Computed values

| Crystal | Space group | Case | Functional | Result | measured |
|---|---|---|---|---|---|
| LaAs | P63/mmc | started as NiAs type | RPBE | Hill shear modulus 31.37 GPa; isotropic Young's modulus in the Voigt–Reuss–Hill (VRH) scheme 79.52 GPa; total energy with respect to the NaCl-type structure 191.4 meV atom⁻¹ | - |
| In2ScAlN4 | Cm, No. 8 | ε_[100] = +1%, uniaxial | AM05 | conduction-band effective mass 0.19 m_0 | - |
| Mn2Ir5GeP2 | Pbam, No. 55 | - | PBE | formation energy from the elements -0.18 eV/atom | - |
| BAlN2 | P-4m2, No. 115 | - | PBEsol | theoretical direct gap E_g,dir 2.922 eV | - |
| fluorite-type cobalt disilicide | - | - | MACE-MPA-0 (machine-learned potential) | Hill shear modulus 72.92 GPa; isotropic Young's modulus in the Voigt–Reuss–Hill (VRH) scheme 194.3 GPa; C11 240.9 GPa; C12 169.9 GPa; C44 117.6 GPa | Young's modulus 160 GPa, C11 225 GPa (single crystal, 298 K, ultrasonic), C12 138 GPa (single crystal, 298 K, ultrasonic), C44 84 GPa (single crystal, 298 K, ultrasonic) |
| Zn2SSe | P3m1, No. 156 | +1% (0001) biaxial strain | PBEsol | out-of-plane strain normal to (0001) -0.615 % | - |
| RbLuAsI | R3m, No. 160 | pressurized to 4 GPa | SevenNet-0 (machine-learned potential) | cell volume per atom 31.1 Å^3/atom | - |
| HgZnSe2 | P3m1, No. 156 | +1.6% (10-10) biaxial strain, out-of-plane dimension fixed | r2SCAN | nearest-neighbor distance averaged over all atoms 2.537 Å; shortest Se nearest-neighbour distance 2.476 Å; maximum distance from Se to its first-shell neighbors 2.678 Å | - |